compound & space group & case & theory & calculated electronic band gap [eV] \\
\hline
TaCr8 & I4/mmm & +3.38% shear strain between [100] and [001] & GGA-PBEsol & 0.00 \\
orthorhombic RuCrV$_6$ & No. 65 & at 5 GPa & optB86b-vdW & 0.00 \\
tetragonal Ni$_2$YbAs$_2$ & No. 139 & (100) biaxial strain, ε = +2% & HSE06 & 0.00 \\
tetragonal AlGaInAs$_3$ & No. 107 & - & r2SCAN-L & 0.00 \\
tetragonal MoTiNb$_2$ & No. 123 & [001] axis strained by +1%, remaining dimensions unchanged & r²SCAN & 0.00 \\
tetragonal InTlPt$_4$Hf$_4$Sb$_2$ & No. 82 & - & MN12-SX & 1.25 \\
monoclinic Pt$_4$SnS$_{10}$ & No. 12 & at 3 GPa & LDA & 0.28 \\
triclinic C$_2$H$_5$NO$_2$ & No. 1 & at 4 GPa & mBEEF & 5.44 \\